| Formula | Case | Functional | Remark | Potential energy U, with U = 0 for the slab at rest and the projectile infinitely far away [eV] |
|---|---|---|---|---|
| uncovered Cu(111) substrate | one impact of a neutral 50 eV Ar atom, incident along the normal, on a line that passes 0.71 Å from Cu at the top and 1.90 Å from Cu at the top, slab at 0 K, at the moment of the greatest force on the projectile | r2SCAN | not checked against measurements; one trajectory, not a mean | 23.87 |